Computed values

PBEsol gives Sb3AsN4O4 (P1, No. 1) a speed of sound (longitudinal, polycrystalline) of 3.127 km/s, a S-wave velocity of the polycrystalline material of 1.726 km/s and a Debye temperature (elastic) of 215.7 K.
PET-OMAD-S (machine-learned potential) gives RbGaTe2 (I4/mcm, No. 140) a heat of formation of -0.66 eV atom⁻¹.
SOGGA11-X predicts that TaS2H (R3m, No. 160) has a computed E_g of 4.42 eV.
BLYP predicts that SrNiAlGe2 (I4mm) has a mean density of states in a window of roughly ±0.2 eV centred on E_F of 0.435 states/eV per atom.